intermetallic Sr₂Ag₂In (010) [No. 15] (12.2 Å film) was studied in HSE12s (remark: doubtful: it includes the strain energy of another functional's geometry), where its E_surf equals 0.69 J m-2.

Within WC, intermetallic In₂Sn₅ (100) [No. 71] (6.7 Å film) (remark: doubtful: it includes the strain energy of another functional's geometry) is found to have an E_surf of 0.39 J m-2.

The neutral Li interstitial in hafnium tungsten titanium oxide HfWTi₂O₈ [No. 12] (36-atom cell, from the pure elements) was studied in HSE06 (remark: doubtful: it includes the strain energy of another functional's geometry), where its E_form equals -0.72 eV.

intermetallic Ta₆W₅Al (001) [No. 71] (13.6 Å film) was studied in r2SCAN, where its E_surf equals 3.14 J m-2.

Within HSE06, B4P3As [I-42m] (remark: doubtful) is found to have a conduction-band effective mass of 0.29 m_0.

Ga substituting for Zn (site 1 of 3) in Sr2Ag3Zn4Sn [C222] (1 in 12) was studied in HISS, where its electronic density of states near the Fermi level (within about 0.4 eV) equals 0.368 states/eV per atom.

Within BLYP, a neutral Ba vacancy in sodium barium mercury antimonide NaBaHgSb [No. 216] (32-atom cell, from the pure elements) is found to have an E_form of 3.24 eV.

A neutral vanadium vacancy in intermetallic Nb₆VPt [No. 139] (32-atom cell) was studied in r2SCAN, where its average outward movement of the atoms coordinating the defect site equals -0.025 Å and its largest atomic shift in the host crystal equals 0.033 Å.

Within r2SCAN, a neutral Ga vacancy in palladium gallium oxide PdGaO₂ [No. 194] (32-atom cell, from the pure elements) is found to have an E_form of 7.10 eV.

Cu2 Mg1 Se3 Si1 Te1 (010) [No. 8] (8.2 Å film) was studied in HISS (remark: doubtful: it includes the strain energy of another functional's geometry), where its E_surf equals 0.50 J m-2.

The (001) surface of scandium bismuth oxide ScBiO₃ [No. 62] (11.1 Å film) was studied in HSE06, where its electron affinity (EA) equals 2.23 eV.

Within HSE06, the titanium rhodium phosphide TiRhP [No. 216] is found to have a calculated bandgap of 1.71 eV.

Within PBEsol, a neutral U vacancy in intermetallic USn₃ [No. 123] (32-atom cell) is found to have an average outward movement of the atoms coordinating the defect site of -0.082 Å and a largest atomic shift in the host crystal of 0.084 Å.

Within PBEsol, Zn incorporated on the Si sublattice in barium platinum silicide Ba₂PtSi [No. 38] (1 in 8) is found to have a substitution energy of 0.99 eV.

Within r2SCAN, intermetallic La₆IrCo (101̄0) [No. 148] (5.9 Å film) is found to have an electronic density of states near the Fermi level (within about 0.2 eV) of 1.077 states/eV per atom.

CaAgAsO4 [I-4] was studied in MACE-MPA-0 (machine-learned potential), where its mean atomic volume equals 19.0 Å³/atom.

Within PBEsol, intermetallic ScIrCoIn (110) [No. 216] (4.4 Å film) is found to have a spin polarization around the Fermi energy of -48.62 % and a largest atomic spin magnetic moment of 0.765 Bohr magnetons.

Within r2SCAN, the (110) surface of gold copper germanide Au₅Cu₄Ge [No. 123] (8.8 Å film) is found to have a vacuum work function of 4.92 eV.

Within PBEsol, the hafnium titanium chromium nitride HfTi₃CrN₄ [No. 8] is found to have a calculated bandgap of 0.00 eV.

Within PBEsol, intermetallic Zr₅Ni₂ [No. 15] is found to have an E_f of -0.22 eV per atom.

A neutral Ta vacancy in TaRhCuGa [F-43m] (32-atom cell) was studied in HSE06, where its calculated largest gap near E_F equals 0.379 eV and its calculated ε(lowest unoccupied) − ε(highest occupied) equals 0.000 eV.

Within r2SCAN50, stannite Cu₂CdSnTe₄ is found to have a calculated ε(lowest unoccupied) − ε(highest occupied) of 2.803 eV.

Br incorporated on the S sublattice (8-fold site) in rubidium mercury sulfide Rb₆HgS₄ [No. 186] (1 in 16) was studied in r2SCAN, where its substitution energy equals -0.14 eV.

The (100) surface of indium gallium arsenide InGaAs₂ [No. 115] (6.2 Å film) was studied in PBEsol, where its E_surf equals 0.64 J m-2.